Calculated properties

Q: What does r2SCAN+D3(BJ)-ATM+SOC give for the (001) surface plane of niobium vanadium carbide Nb2VC2 (#12) (11.0 Å thin film)?
A: The density of states within about 0.2 eV of the Fermi level is 0.592 states/eV per atom.

Q: What does r2SCAN+D3(BJ)-ATM give for the (110) surface plane of intermetallic CaZnSn (#216) (4.7 Å thin film)?
A: The calculated band gap is 0.00 eV.